Q: What does r2SCAN+rVV10 give for Cs4USe4 (space group I-42m)?
A: The magnitude of ms(U) with SOC is 1.73 μB and the total spin moment (SOC included) is 1.92 μB per formula unit.

Q: What does r²SCAN give for KGdW2O8 (space group C2/c)?
A: The magnitude of ms(Gd) with SOC is 6.85 μB and the total spin moment (SOC included) is 6.97 μB per formula unit.

Q: What does r²SCAN give for Au₂NiRh (space group P4mm)?
A: The magnitude of ms(Ni) with SOC is 0.94 μB, the magnitude of ms(Rh) with SOC is 0.90 μB and the total spin moment (SOC included) is 1.80 μB per formula unit.

Task: estimate the r2SCAN+rVV10 result for AuCePbTe₃ (space group P2₁/m).
Answer: magnitude of ms(Ce) with SOC 1.04 μB

Task: estimate the r²SCAN result for Ca2MnPt3Ge4 (space group P-4m2).
Answer: magnitude of ms(Mn) with SOC 3.71 μB and total spin moment (SOC included) 3.44 μB per formula unit

Task: estimate the r²SCAN result for F₇Pu₂Tl (space group Cmmm).
Answer: magnitude of ms(Pu) with SOC 4.21 μB

Task: estimate the r²SCAN result for Ba₂Cu₂NpS₅ (space group C2/m).
Answer: magnitude of ms(Np) with SOC 2.82 μB

Task: estimate the r2SCAN+rVV10 result for CsCoAmS3 (space group Cmcm).
Answer: magnitude of ms(Co) with SOC 2.26 μB, magnitude of ms(Am) with SOC 5.51 μB and magnitude of ms(S) with SOC 0.15 μB

Task: estimate the r²SCAN result for half-Heusler PdSbTi.
Answer: magnitude of ms(Ti) with SOC 0.88 μB

Q: What does r²SCAN give for Cs₂F₆KYb (space group Fm3̄m)?
A: The magnitude of ms(Yb) with SOC is 0.89 μB and the total spin moment (SOC included) is 0.92 μB per formula unit.

Q: What does r²SCAN give for LiPuRuRh (space group F-43m)?
A: The magnitude of ms(Pu) with SOC is 4.08 μB, the magnitude of ms(Ru) with SOC is 0.63 μB, the magnitude of ms(Rh) with SOC is 0.30 μB and the total spin moment (SOC included) is 3.78 μB per formula unit.

Task: estimate the r2SCAN+rVV10 result for K4U3PuS8 (space group R-3m).
Answer: magnitude of ms(U) with SOC 2.33 μB, magnitude of ms(Pu) with SOC 4.70 μB and total spin moment (SOC included) 13.49 μB per formula unit

Q: What does r2SCAN+rVV10 give for LaNpTe₆ (space group Amm2)?
A: The magnitude of ms(Np) with SOC is 3.64 μB.

Q: What does r2SCAN+U give for BrCl₄NaU (space group C2/m)?
A: The magnitude of ms(U) with SOC is 1.76 μB and the total spin moment (SOC included) is 1.91 μB per formula unit.

Q: What does r2SCAN+U give for BiCu₂HgLaO₁₀Sr₃ (space group P1)?
A: The magnitude of ms(Cu) with SOC is 0.55 μB.

Q: What does r2SCAN+U give for CaCuO₅Te (space group C2/c)?
A: The magnitude of ms(Cu) with SOC is 0.71 μB.

Q: What does r2SCAN+U+rVV10 give for Br₂Fe₂I₆Mn (space group P3̄)?
A: The magnitude of ms(Mn) with SOC is 4.55 μB, the magnitude of ms(Fe) with SOC is 3.73 μB and the magnitude of ms(Br) with SOC is 0.17 μB.

Q: What does r²SCAN give for Ba₂O₅Pu (space group C2/c)?
A: The magnitude of ms(Pu) with SOC is 1.78 μB.

Task: estimate the r²SCAN result for KBeCmF₆ (space group P2₁/m).
Answer: magnitude of the Cm spin magnetic moment with spin-orbit coupling 6.27 μB

Q: What does r2SCAN+rVV10 give for RbLaPuBr6 (space group P-31c)?
A: The magnitude of ms(Pu) with SOC is 5.26 μB and the total spin moment (SOC included) is 5.85 μB per formula unit.

Q: What does r²SCAN give for HfRu₃Sc₂Si₃ (space group Amm2)?
A: The magnitude of ms(Ru) with SOC is 0.15 μB and the total spin moment (SOC included) is 0.10 μB per formula unit.

Q: What does r²SCAN give for Ge₂IrMnY (space group I4̄m2)?
A: The magnitude of ms(Mn) with SOC is 3.50 μB.

Q: What does r2SCAN+U+rVV10 give for Ag2FeI4 (space group I-42m)?
A: The magnitude of ms(Fe) with SOC is 3.59 μB.

Task: estimate the r²SCAN result for C₁₂Co₈La₂₁Sn₇ (space group Fm3̄m).
Answer: magnitude of ms(Co) with SOC 0.33 μB and total spin moment (SOC included) 3.54 μB per formula unit